First-principles data

MoIrSi in Pnma | r2SCAN meta-GGA | g(EF) 0.27 per eV per atom
MnAg4Au3 in C2/m | r2SCAN meta-GGA | g(EF) 0.35 per eV per atom
YHfRhIr in F-43m | r2SCAN meta-GGA | g(EF) 0.60 per eV per atom
CsKCd2BiSb in P3m1 | r2SCAN+rVV10 | g(EF) 0.011 per eV per atom
BaPdIn3 in Cmcm | r2SCAN meta-GGA | g(EF) 0.36 per eV per atom
La4CN in P2/m | r2SCAN+rVV10 | g(EF) 0.63 per eV per atom
Ru2AlGe in Fm-3m | r2SCAN meta-GGA | g(EF) 0.46 per eV per atom
Ti3PtBe8 in R3m | r2SCAN meta-GGA | g(EF) 0.31 per eV per atom